Within PBE+D3(BJ), In4SbAs3 [P-43m] is found to have a formation energy per atom of -0.11 eV/atom.
CsKPbO3 [P21/m] was studied in GGA-PBEsol, where its formation energy per atom equals -1.30 eV/atom.